Within r2SCAN, Eu2ClF3 (P-4m2, no. 115) is found to have a VB1–VB2 splitting in the spin channel of the VBM of 0.00 eV. Within r2SCAN, BaSr5In6 (Cmmm) is found to have a real dielectric function ε1(633 nm) of -6.1 and a dielectric loss factor ε″ at 633 nm wavelength of 11. MgAu4Zn5 (C2/m) was studied in r2SCAN, where its lightness (L*) equals 90, its a* equals 1, its b* (CIELAB color) equals -1 and its CIELAB chroma C* equals 1. Within r2SCAN, Au2Er5Sb (I4/mcm, no. 140) is found to have a Fermi-level DOS including spin-orbit effects of 0.77 per eV per atom. Cd3Zn3B4O12 (R3, no. 146) was studied in r2SCAN, where its ab-plane effective electron mass equals 0.40 mₑ and its me*[001] equals 0.43 mₑ. Al2U (Fd-3m, no. 227) was studied in r2SCAN, where its largest sphere-integrated spin magnetic moment equals 2.43 μ_B. Within r2SCAN, Ga2Ru3Mn (Cmmm, no. 65) is found to have a lightness (L*) of 73, an a* of 5, a b* (CIELAB color) of -5 and a CIELAB chroma C* of 7. Within HSE06, RbNa3Ca4Cl12 (Im-3) is found to have a calculated electronic band gap of 6.8 eV. RbTl2Sn2Cl7 (Imm2) was studied in r2SCAN+SOC, where its energy separation of the spin-split valence bands equals 32 meV and its conduction-band spin splitting equals 67 meV. MgAu6Zn8 (R-3) was studied in r2SCAN, where its principal EFG component Vzz at the Mg site equals 2.34 ×10²¹ V/m², its (Vxx − Vyy)/Vzz at the Mg site equals 0.00, its magnitude of e²qQ/h at the Mg site equals 11.3 MHz and its highest-frequency Mg NQR line equals 3.38 MHz. Sn4Ga3CuBa2 (P-4m2, no. 115) was studied in r2SCAN, where its electronic density of states at the Fermi level N(EF) equals 0.33 per eV per atom. C10H22Br2N4O2 (P-1, no. 2) was studied in HSE06, where its calculated electronic band gap equals 5.7 eV. Au2AgPtCa4 (R-3m, no. 166) was studied in r2SCAN, where its interband ε2 at 0.5 eV equals 33, its interband ε2 at 0.75 eV equals 8.6, its interband ε2 at 1 eV equals 4.9, its interband ε2 at 1.25 eV equals 7.1, its interband ε2 at 1.5 eV equals 9.6 and its interband ε2 at 2 eV equals 14. Within r2SCAN+rVV10, ThRbSe2Cl (P21/m, no. 11) is found to have a centroid of the occupied Se 4p PDOS (E_VBM = 0) of -0.96 eV, a number of electrons in occupied 3p states per Cl atom of 5.5 and a centroid of the occupied Cl 3p PDOS (E_VBM = 0) of -2.46 eV. CdHg2CaF8 (I-4m2, no. 119) was studied in r2SCAN, where its Cd–F nearest-neighbor distance equals 2.35 angstrom, its Ca–F nearest-neighbor distance equals 2.36 angstrom and its Hg–F nearest-neighbor distance equals 2.40 angstrom. Within r2SCAN, WBaN3 (P1, no. 1) is found to have an average volume per atom of 16 Å^3/atom.